compound & space group & functional & result \\
\hline
Y6NiIn2 & P-62m, hexagonal & DFT-r2SCAN & saturation magnetic polarisation Js 0.15 T; spin polarization P at the Fermi energy 63 % \\
LiSrPuBr6 & P-31c, trigonal & r2SCAN+rVV10 & saturation magnetic polarisation Js 0.20 T \\
Li2Hg2IrO6 & C2/m, monoclinic & DFT-r2SCAN & saturation magnetic polarisation Js 0.084 T \\
Cu2F3 & Imm2, orthorhombic & r2SCAN+U & saturation magnetic polarisation Js 0.19 T; spin polarization P at the Fermi energy -100 % \\
GdBe2B4O8(BO3) & Pna2_1, orthorhombic & DFT-r2SCAN & saturation magnetic polarisation Js 0.44 T \\
TaNi4 & I4/m & DFT-r2SCAN & saturation magnetic polarisation Js 0.067 T; spin polarization P at the Fermi energy -23 % \\
Ti3Nb3Ge2 & R32, rhombohedral & DFT-r2SCAN & saturation magnetic polarisation Js 0.11 T; spin polarization P at the Fermi energy 6 % \\
double perovskite barium ytterbium niobate & - & DFT-r2SCAN & saturation magnetic polarisation Js 0.079 T \\
Rb2Pa2Te5 & Cmce & r2SCAN+rVV10 & saturation magnetic polarisation Js 0.073 T \\
KMg2MoF8 & C2/m, monoclinic & r2SCAN+U & saturation magnetic polarisation Js 0.20 T \\
C6H12CaMnO12 & C2/c, monoclinic & r2SCAN+U+rVV10 & saturation magnetic polarisation Js 0.20 T \\
Li6Ce4F19 & I23, cubic & r2SCAN+U & saturation magnetic polarisation Js 0.11 T; spin polarization P at the Fermi energy 100 % \\
ZrTi4S8 & R-3m, rhombohedral & DFT-r2SCAN & saturation magnetic polarisation Js 0.040 T; spin polarization P at the Fermi energy 30 % \\
Y8Pd2Zn & C2/m, monoclinic & DFT-r2SCAN & saturation magnetic polarisation Js 0.017 T; spin polarization P at the Fermi energy -4 % \\
Ba2AmOsO6 & Fm-3m, cubic & DFT-r2SCAN & saturation magnetic polarisation Js 0.23 T; spin polarization P at the Fermi energy 100 % \\
Eu2TcH6 & Fm-3m & DFT-r2SCAN & saturation magnetic polarisation Js 1.50 T; spin polarization P at the Fermi energy 100 % \\